## Pa₃AsN₄ (space group Cmcm), temperature: 1600
PET-MAD corrected by r2SCAN results
difference between the highest and lowest linear thermal expansion coefficients along the crystallographic axes over 300–1600 K, from molecular dynamics with a DFT-corrected machine-learning potential: 2.0 ×10⁻⁶ K⁻¹

## TiTaC₂ (space group I4₁/amd), temperature: 1600
PET-MAD corrected by r2SCAN results
difference between the highest and lowest linear thermal expansion coefficients along the crystallographic axes over 300–1600 K, from molecular dynamics with a DFT-corrected machine-learning potential: 0.8 ×10⁻⁶ K⁻¹